DFT results

Calculations on gaseous InCl2(NEt2) (name: dichloro(diethylamido)indium) with binary-encounter-Bethe (BEB) theory on Hartree-Fock orbitals with an ωB97M-V threshold (remark: not checked against measurements) yield a k_ion (Maxwellian electrons, kBT = 2 eV) of 5e-16 m³/s, a k_ion (Maxwellian electrons, kBT = 3 eV) of 4e-15 m³/s, a k_ion (Maxwellian electrons, kBT = 5 eV) of 2.7e-14 m³/s and a k_ion (Maxwellian electrons, kBT = 10 eV) of 1.5e-13 m³/s. With r2SCAN, we obtain for the Σ9 (114)[1-10] symmetric tilt grain boundary in fcc Rh (remark: this method missed its lab check) a grain boundary energy per unit area of 1.258 J/m² and an area-normalized excess volume of 0.16 Å.